First-principles data

- C16H22N2O4S [P1], at p = 2 GPa: rVV10 calculated VBM–CBM gap 1.41 eV